Computed values

According to PBEsol ΔSCF on r²SCAN+rVV10 geometries, an Al atom (bonded to 2 C and Cl, and to O of the surface) of intact adsorbed AlMe2Cl on O-terminated TiN(111) (1 ML of O on the sites of the next N layer, with H on one third of the O atoms) (at a coverage of 1.08/nm²) (remark: its lab check passed, but had no case like this; an idealized termination; its calibration, in a metal, may not carry over) has an Al 2p3/2 core-level binding energy relative to EF (calibrated against one experimental peak) of 73.43 eV. At the hybrid DFT (HSE06) level, HfO2 with the monoclinic P21/c structure and dual cation substitution by Gd (3.12%) and Ta (3.12%) (σ = 0, single SQS configuration, Hf30GdTaO64) (remark: not checked against measurements) shows a tr(ε∞)/3 of 4.28. At the ωB97M-V//PBE0-D3(BJ) level, the gas-phase reaction SiH3(NiPr2) + H2O → SiH3(OH) + HNiPr2 (remark: not checked against measurements; the barrier from the reactants' complex may be much higher) shows a ΔH‡ (298 K), one step, relative to separated reactants of 68.6 kJ mol⁻¹, a single-step activation free energy from separated reactants at 298 K and 1 bar of 119 kJ mol⁻¹, a single-step activation free energy from separated reactants at 500 K and 1 bar of 154 kJ mol⁻¹ and a single-step activation free energy from separated reactants at 700 K and 1 bar of 188 kJ mol⁻¹. At the HISS level, hydrogen interstitial near the heterointerface of an amorphous HfO2 film on amorphous In3GaZn2O8 (d = 6.3 Å from interface 1 into a-In3GaZn2O8, bonding: 1 O (q = +1), 2 In (q = -1)) (remark: one site in one model; shallow levels aren't counted) shows a q for E_VBM ≤ EF ≤ E_CBM in a-In3GaZn2O8 of 1 e. At the DFT (r2SCAN) level, hydrogen interstitial (H_i) in a-In-Ga-Zn-O with In:Ga:Zn = 4:1:1 (charge +1, H bonded to an O whose neighbours are Ga at 2.05 Å, In at 2.26 Å, In at 2.34 Å, next O at 1.77 Å from the H) (remark: a learned potential made the glass; this method's wavenumbers just missed their lab check) shows a harmonic O–H bond-stretching wavenumber of 3223 1/cm, an oxygen–hydrogen bond length of 0.991 angstrom and a Bader net charge on hydrogen of 0.62 e. At the transition-state theory on rev-vdW-DF2//r²SCAN+rVV10 level, AlCl3 adsorbed on a full inhibitor layer of aniline (bound by aniline → C6H6N* + ½ H2; 2.0 per nm²) on clean tungsten (110) surface (cell footprint 1.48 nm², gas pressure set to 10 Pa) (remark: not checked against measurements; with estimated vibrations) shows a log10 of the equilibrium fractional coverage by the intact molecule at 250 °C, ignoring reactions of 0.0. According to LDA on r²SCAN geometries, the antiphase boundary with (110) as its boundary plane in GaSb (space group No. 216) (compressed by 3% perpendicular to the plane, with the work term for that constant stress included) (remark: not checked against measurements) has a fault energy per unit area of 183 mJ/m². According to PBEsol ΔSCF on r²SCAN+rVV10 geometries, a C atom (bonded to 3 H and N; one of 8 alike) of intact adsorbed Mo(NMe2)4 on amorphous Si3N4 surface with 4.3 NH2 and 4.3 NH groups per nm² (at a coverage of 0.86/nm²) (remark: its lab check passed, but had no case like this; one small patch, and a learned potential made the glass; the surface is metastable, as it has a lower form; partly dissociated, with a bond stretched by over 18%; a bond of the surface opens) has a C 1s BE (vs. E_vac of the adsorbate-free surface, one-point calibration to experiment) of 289.85 eV.